| Crystal | Space group | Case | Method | Result |
|---|---|---|---|---|
| rhombohedral ordered Ga0.5Al0.5P0.5Sb0.5 | R3m | Sn-for-Sb substitution (Sn_Sb) (next to 1 Al and 3 Ga), 1 of 8 replaced | DFT (PBEsol) | lattice parameter a 4.076 Å; c-axis lattice parameter 40.66 Å; mean dopant-site bond length (CN = 4) 2.575 Å; volume change per atom -0.246 % |
| monoclinic STO | Cm | vanadium-for-Ti substitution, doped with 16.7% vanadium and biaxially strained by +0.75% in the (11-20) plane | DFT (PBE) | lattice parameter a 5.636 Å; b 5.529 Å; c-axis lattice parameter 3.981 Å; mean dopant-site bond length (CN = 6) 1.959 Å; volume change per atom -0.546 % |
| NbFeB | P31m | - | DFT (PBEsol) | lattice parameter a 5.920 Å; c-axis lattice parameter 3.174 Å |
| alpha-titanium aluminum carbide 312 | - | Nb-for-Ti substitution (Nb_Ti) (3-fold site), 16.7% Nb-doped | DFT (PBE) | lattice parameter a 3.092 Å; c-axis lattice parameter 18.67 Å; mean dopant-site bond length (CN = 3) 2.146 Å; volume change per atom 0.876 % |
| orthorhombic ordered Hf0.5Zr0.25Ti0.25O2 | Pmm2 | - | DFT (PBE) | lattice parameter a 3.971 Å; b 6.368 Å; c-axis lattice parameter 9.519 Å |
| monoclinic Al6As3SbP2 | Cm | - | DFT (PBEsol) | lattice parameter a 6.962 Å; b 12.07 Å; c-axis lattice parameter 6.958 Å |
| rhombohedral ordered Hf0.2Ti0.8N | R-3m | C-for-N substitution (C_N) (site 3 of 3), 20% C-doped | DFT (r2SCAN) | lattice parameter a 3.054 Å; c-axis lattice parameter 37.35 Å; mean dopant-site bond length (CN = 6) 2.141 Å; volume change per atom 1.293 % |
| D03 triiron silicide | - | As-for-Si substitution (As_Si), 1 of 8 replaced | DFT-LDA | lattice parameter a 5.484 Å; mean dopant-site bond length (CN = 8) 2.382 Å; volume change per atom 0.785 % |